r2SCAN+rVV10 gives C6H13InO3 in P1, triclinic an energy separation ΔE to the next valence band of 0.35 eV.
HSE06 hybrid DFT gives Sr2ZnBiN in P4/mmm, tetragonal a calculated band-gap energy (incl. SOC) of 0.00 eV.
r2SCAN meta-GGA gives MgAu14Ga in P4/mmm, tetragonal an Au–Au nearest-neighbor distance of 2.87 Å, a minimum Au–Ga interatomic distance of 2.87 Å and a minimum Mg–Au interatomic distance of 2.87 Å.
r2SCAN+rVV10 predicts that Ag2I2Cl5 in C2/m, monoclinic has a PDOS(EF) of silver 4d orbitals per eV per atom of Ag of 0.55, a PDOS(EF) of iodine 5p orbitals per eV per atom of I of 0.45 and a PDOS(EF) of chlorine 3p orbitals per eV per atom of Cl of 0.29.